low-density amorphous InGaZnO<sub>4</sub> (4.75 g/cm³), In atom (bonded to 5 O at 2.05 to 2.39 Å), defect-free, melt-quenched sample 7 by LAK on r2SCAN geometries (remark: such values missed their lab check, which had only other elements; a learned potential made the glass) => quadrupole coupling C_Q of ¹¹⁵In -160 MHz
amorphous In-Ga oxide (In:Ga = 3:1), In atom (bonded to 5 O; to 6 O without the defect; 2.15 Å from the defect) at an O vacancy (charge 0; the missing O was bonded to 3 In; nearest metals In at 1.7 Å, In at 2.0 Å, In at 2.1 Å, In at 3.7 Å and In at 3.7 Å) by r2SCAN (remark: such values missed their lab check, which had only other elements; a learned potential made the glass; the structure isn't a minimum in HSE06; it may ionize in a larger cell) => quadrupole coupling C_Q of ¹¹⁵In -159 MHz, field-gradient asymmetry η 0.67